## åkermanite-type Ba2MnGe2O7
r²SCAN+U results
K0: 78 GPa

## Cu2ZnGeTeS3 (P1)
r²SCAN+rVV10 results
net magnetization: 0.0 μ_B/atom